Ge2Sb2Te5(0001)/cubic C(111) interface by r²SCAN+rVV10 => shortest nearest-neighbour distance across the interface 2.47 Å
TaB2(10-12)/CdTe(110) interface by r²SCAN+rVV10 => shortest nearest-neighbour distance across the interface 2.33 Å, interface dipole barrier -0.02 eV
Pm-3m RuAl(100) on Fm-3m Cs2TeBr6(100) by r²SCAN+rVV10 => shortest nearest-neighbour distance across the interface 2.55 Å, interface dipole barrier 0.64 eV
TiAl(110)/TlBiTe2(10-14) interface by r²SCAN+rVV10 => shortest nearest-neighbour distance across the interface 2.67 Å, interface dipole barrier -0.08 eV
Hf(10-10)/Se(10-10) interface by r²SCAN+rVV10 => shortest nearest-neighbour distance across the interface 2.52 Å, interface dipole barrier -1.02 eV
CoPt(001)/Cu2CdSiTe4(001) interface by r²SCAN+rVV10 => shortest nearest-neighbour distance across the interface 2.49 Å, interface dipole barrier -0.11 eV
Sn(110)/Li3TaO4(010) interface by r²SCAN+rVV10 => shortest nearest-neighbour distance across the interface 2.33 Å, interface dipole barrier 0.99 eV
Fm-3m NbN(100) on Fm-3m LiF(100) by r²SCAN+rVV10 => shortest nearest-neighbour distance across the interface 2.29 Å, interface dipole barrier 0.67 eV
CaGeN2(110)/cubic C(110) interface by r²SCAN+rVV10 => shortest nearest-neighbour distance across the interface 1.47 Å
Ti3AlC(100)/InSb(100) interface by r²SCAN+rVV10 => shortest nearest-neighbour distance across the interface 2.76 Å, interface dipole barrier 0.28 eV
Ru(0001)/K2Se(111) interface by r²SCAN+rVV10 => shortest nearest-neighbour distance across the interface 2.72 Å, interface dipole barrier 4.74 eV
Ti3Ge(110)/rhombohedral Al2O3(01-12) interface by r²SCAN+rVV10 => shortest nearest-neighbour distance across the interface 2.03 Å, interface dipole barrier 0.57 eV